When Ga2TeSe2 (space group Cc, #9) is calculated with r2SCAN+rVV10, the ω_max is 291 1/cm, the highest zone-center longitudinal optical phonon frequency is 290 1/cm, the average phonon frequency ⟨ω⟩ is 148 1/cm, the ΘD from the first moment of the phonon DOS is 283 K, the widest phononic band gap is 27 1/cm and the vibrational energy at 0 K is 27.5 meV/atom.
We ran r²SCAN on tetragonal CsHF2 and found that its ω_max is 1603 1/cm, its highest zone-center longitudinal optical phonon frequency is 1603 1/cm, its average phonon frequency ⟨ω⟩ is 440 1/cm, its ΘD from the first moment of the phonon DOS is 844 K, its widest phononic band gap is 571 1/cm and its vibrational energy at 0 K is 81.9 meV/atom.